Simulation summary

Cu2O(100) with 5.6 bridging OH per nm² (a model of copper's native oxide), carrying the product of O-H* + Ru(EtCp)(NC4H4) → O-Ru(EtCp)* + pyrrole, reaction Ru(EtCp)* + H2 → RuH(EtCp)* + H* (with that H on an atom that held the fragment), 1.43 nm² cell | r2SCAN+rVV10 (remark: not checked against measurements; the precursor's own reaction is doubtful) | E(adsorbed products) − E(separated reactants): 0.53 eV
amorphous Si$_3$N$_4$ with 4.3×10¹⁴ cm⁻² NH$_2$ and 4.3×10¹⁴ cm⁻² NH, reaction N-H* + Cu(dmap)2 → N-Cu(dmap)* + Hdmap (Cu(dmap)2 = bis(1-dimethylamino-2-propoxo)copper), 2.33 nm² cell | ωB97M-V//r2SCAN+rVV10 (remark: not checked against measurements; its edge-sharing tetrahedra may be unusually reactive; one patch of a glass that a learned potential made; the slab has a lower form) | E(adsorbed products) − E(separated reactants): -1.02 eV | E(separated products) − E(separated reactants): 0.08 eV | gaseous product desorption energy: 1.10 eV
bare Cu(111), reaction [C4H9S]* + Ta(NtBu)(NMe2)3 → NMe2* + [C4H9S]Ta(NtBu)(NMe2)2* (Ta(NtBu)(NMe2)3 = (tert-butylimido)tris(dimethylamido)tantalum) at a full inhibitor layer of butanethiol (bound by BuSH → C4H9S* + ½ H2; 6.1 per nm²), less one molecule per cell,, 1.48 nm² cell | r2SCAN+rVV10 (remark: not checked against measurements; a product has no bond to the surface, and might desorb; a surface atom is drawn up, over an unknown barrier) | E(adsorbed products) − E(separated reactants): 2.02 eV | E(separated products) − E(separated reactants): 4.20 eV
pristine (100) surface of TiN, reaction Hf(MeCp)2Me2 → Hf(MeCp)2Me* + Me* (Hf(MeCp)2Me2 = dimethylbis(methylcyclopentadienyl)hafnium), 1.78 nm² cell | RPBE//r2SCAN+rVV10 (remark: not checked against measurements) | energy change from isolated reactants to adsorbed products, surface annealed: 1.83 eV
hydroxylated rutile-type SnO$_2$(110) with 4.7 μ1-OH and 4.7 μ2-OH per nm², reaction Ru(tmm)(CO)3 → Ru(tmm)(CO)2* + CO (Ru(tmm)(CO)3 = tricarbonyl(trimethylenemethane)ruthenium), 1.29 nm² cell | r2SCAN+rVV10 (remark: not checked against measurements; sensitive to the slab's thickness) | E(adsorbed products) − E(separated reactants): 0.61 eV | E(separated products) − E(separated reactants): 0.82 eV | gaseous product desorption energy: 0.21 eV
a-SiO$_2$ with an OH site density of 4.1 sites/nm², reaction CoCp(CO)2 → Co(C5H5)(CO)* + CO (CoCp(CO)2 = dicarbonyl(cyclopentadienyl)cobalt) at a full inhibitor layer of acetic acid (bound by AcOH + OH* → C2H3O2* + H2O; 3.4 per nm²), less one molecule per cell,, 1.45 nm² cell | rev-vdW-DF2//r2SCAN+rVV10 (remark: not checked against measurements; one patch of a glass that a learned potential made; the slab has a lower form) | E(adsorbed products) − E(separated reactants): 1.51 eV | E(separated products) − E(separated reactants): 1.69 eV
Mo(110) surface covered by half a monolayer of oxygen on triply coordinated sites in a (2×1) pattern, reaction MoCl5 → MoCl4* + Cl* at a full inhibitor layer of butanethiol (bound by BuSH → C4H9S* + ½ H2; 5.0 per nm²), less one molecule per cell,, 1.82 nm² cell | optB88-vdW//r2SCAN+rVV10 (remark: not checked against measurements; a product has no bond to the surface, and might desorb; the reference layer relaxed to a lower form) | E(adsorbed products) − E(separated reactants): -1.49 eV
θ-TaN(0001), with a full layer of NH in the places of the next N, reaction N-H* + Hf(NMe2)4 → N-Hf(NMe2)3* + HNMe2 (Hf(NMe2)4 = tetrakis(dimethylamido)hafnium), 0.89 nm² cell | r2SCAN+rVV10 (remark: not checked against measurements; its electronic state is in doubt) | E(separated products) − E(separated reactants): -1.12 eV
pristine (100) surface of TiC, reaction HfCp(NMe2)3 → Hf(NMe2)3* + C5H5* (HfCp(NMe2)3 = (cyclopentadienyl)tris(dimethylamido)hafnium), 1.21 nm² cell | rev-vdW-DF2//r2SCAN+rVV10 (remark: not checked against measurements) | energy change from isolated reactants to adsorbed products, surface annealed: -0.82 eV
H-capped germanium (100)-(2×1) surface, one H on each atom of the dimers, reaction Si2H6 → SiH2(SiH3)* + H*, 1.28 nm² cell | HSE06-D3(BJ)//r2SCAN+rVV10 with a ωB97M-V cluster correction (remark: not checked against measurements) | E(adsorbed products) − E(separated reactants): -0.39 eV
amorphous HfO2 with 6.7 OH per nm², reaction [CH3S]* + HfCl4 → Cl* + [CH3S]HfCl3 at a full inhibitor layer of methanethiol (bound by MeSH + OH* → CH3S* + H2O; 3.3 per nm²), less one molecule per cell,, 1.19 nm² cell | ωB97M-V//r2SCAN+rVV10 (remark: not checked against measurements; in the adsorbed product the ligand only bridges to the surface; one patch of a glass that a learned potential made) | E(adsorbed products) − E(separated reactants): -1.67 eV
bare W-terminated WC(0001), reaction MoO2Cl2 → MoO2Cl* + Cl* at a full inhibitor layer of aniline (bound by aniline → C6H6N* + ½ H2; 3.4 per nm²), less one molecule per cell,, 0.88 nm² cell | rev-vdW-DF2//r2SCAN+rVV10 (remark: not checked against measurements; the layer has a lower form) | E(adsorbed products) − E(separated reactants): -4.78 eV
Co(0001) (clean surface), reaction C4H7O* → C3H7* + CO* at a full inhibitor layer of butanal (bound by butanal → C4H7O* + ½ H2; 6.1 per nm²), 1.47 nm² cell | rev-vdW-DF2//r2SCAN+rVV10 (remark: r2SCAN+rVV10 missed its lab check on layers' densities and losses; the products may lie far above their lowest places) | ΔE$_{rxn}$ (adsorbed products): 0.36 eV
amorphous WO$_3$ slab with a surface OH density of 4.1 per nm², modeling the native oxide on tungsten, reaction C5H13O3Si* + H2O → C5H14O3Si + OH* at a full inhibitor layer of trimethoxy(propyl)silane (bound by Si(nPr)(OMe)3 + H* → SiC5H13O2* + CH4O; 2.0 per nm²), 1.46 nm² cell | r2SCAN+rVV10 (remark: this method missed its lab check on layers' densities and losses; one patch of a glass that a learned potential made) | E(adsorbed products) − E(separated reactants): -0.18 eV | E(separated products) − E(separated reactants): 0.96 eV | gaseous product desorption energy: 1.13 eV
Ru(0001) (clean surface), reaction Ru(tmm)(CO)3 → Ru(tmm)(CO)2* + CO* (Ru(tmm)(CO)3 = tricarbonyl(trimethylenemethane)ruthenium) at a full inhibitor layer of 1,3-diisopropylimidazol-2-ylidene (bound by IiPr → C9H15N2* + ½ H2; 1.9 per nm²), 1.57 nm² cell | rev-vdW-DF2//r2SCAN+rVV10 (remark: not checked against measurements; a spectator ligand has slipped on or left its metal; the inhibitors move aside, over an unknown barrier) | E(adsorbed products) − E(separated reactants): 0.26 eV
H-terminated Si$_{0.5}$Ge$_{0.5}$(100)-(2×1) (one H per dimer atom), reaction Si-H* + HfCp(NMe2)3 → Si-Hf(C5H5)(NMe2)2* + HNMe2 (HfCp(NMe2)3 = (cyclopentadienyl)tris(dimethylamido)hafnium), 1.22 nm² cell | r2SCAN+rVV10 (remark: not checked against measurements; one random arrangement of the alloy) | E(adsorbed products) − E(separated reactants): -0.61 eV | E(separated products) − E(separated reactants): -0.17 eV | gaseous product desorption energy: 0.44 eV
native cobalt oxide, modelled as wurtzite CoO(0001) with 5.7 bridging OH/nm², reaction [C6H5N]H* + MoO2Cl2 → [C6H5N]MoOCl2(OH)* at a full inhibitor layer of aniline (bound by aniline + OH* → C6H6N* + H2O; 3.6 per nm²), 1.40 nm² cell | HSE06-D3(BJ)//r2SCAN+rVV10 (remark: not checked against measurements; other bonds change too) | E(adsorbed products) − E(separated reactants): -1.61 eV
amorphous MoO$_3$ with an OH density of 4.1 nm⁻², as a model of native Mo oxide, reaction [C5H4N]H* + HfCl4 → [C5H4N]HfCl3* + HCl at a full inhibitor layer of pyridine (bound by pyridine → C5H4N* + H*; 2.0 per nm²), 1.46 nm² cell | rev-vdW-DF2//r2SCAN+rVV10 (remark: not checked against measurements; a structure isn't fully relaxed; one patch of a glass that a learned potential made) | E(separated products) − E(separated reactants): -0.12 eV
a-Al$_2$O$_3$ with an OH site density of 7.2 sites/nm², reaction O-[C4H12NSi]* + MoO2(acac)2 → O-MoO(acac)2(O[C4H12NSi])* (MoO2(acac)2 = bis(acetylacetonato)dioxomolybdenum) at a full inhibitor layer of bis(dimethylamino)dimethylsilane (bound by SiMe2(NMe2)2 + H* → SiC4H12N* + C2H7N; 1.8 per nm²), less one molecule per cell,, 1.11 nm² cell | rev-vdW-DF2//r2SCAN+rVV10 (remark: not checked against measurements; one patch of a glass that a learned potential made; the slab has a lower form) | E(adsorbed products) − E(separated reactants): -0.83 eV
fully OH-covered 4H-SiC(0001) with one OH on each top Si site, reaction O-H* + Ru(dmbd)(CO)3 → O-Ru(CO)3(dmbd·H)* (Ru(dmbd)(CO)3 = tricarbonyl(2,3-dimethylbutadiene)ruthenium), 0.98 nm² cell | r2SCAN+rVV10 (remark: not checked against measurements; on the hexagonally stacked one of this polytype's two terraces) | E(adsorbed products) − E(separated reactants): 0.73 eV
(NH$_2$ + H)/Si(100)-(2×1) (1 NH$_2$ and 1 H per dimer, all NH$_2$ on the same side of the row), reaction [C4H9S]* + MoCl5 → Cl* + [C4H9S]MoCl4 at a full inhibitor layer of butanethiol (bound by BuSH + NH2* → C4H9S* + NH3; 3.4 per nm²), 1.18 nm² cell | r2SCAN+rVV10 (remark: not checked against measurements) | E(adsorbed products) − E(separated reactants): -1.07 eV | E(separated products) − E(separated reactants): -0.37 eV
W(110) (clean surface), reaction HfCp(OMe)3 → C8H13HfO3* + H* (by C-H scission; HfCp(OMe)3 = (cyclopentadienyl)trimethoxohafnium) at a full inhibitor layer of aniline (bound by aniline → C6H6N* + ½ H2; 2.7 per nm²), less one molecule per cell,, 1.48 nm² cell | r2SCAN+rVV10 (remark: not checked against measurements; other bonds change too) | E(adsorbed products) − E(separated reactants): -3.25 eV
wurtzite-phase ZnO(0001) hydroxylated to a coverage of 5.6 bridge-bonded OH per nm², reaction MoO2Cl2 → MoO2Cl* + Cl* at a full inhibitor layer of aniline (bound by aniline + OH* → C6H6N* + H2O; 4.9 per nm²), 1.44 nm² cell | optB88-vdW//r2SCAN+rVV10 (remark: not checked against measurements; a surface atom is drawn up, over an unknown barrier; the polar slab has an unscreened field) | E(adsorbed products) − E(separated reactants): 0.50 eV
a-InGaZnO$_4$ with an OH site density of 6.9 sites/nm², reaction O-H* + Ru(dmbd)(CO)3 → O-Ru(CO)3(dmbd·H)* (Ru(dmbd)(CO)3 = tricarbonyl(2,3-dimethylbutadiene)ruthenium), 1.16 nm² cell | rev-vdW-DF2//r2SCAN+rVV10 (remark: not checked against measurements; one patch of a glass that a learned potential made; the slab has a lower form) | E(adsorbed products) − E(separated reactants): 0.42 eV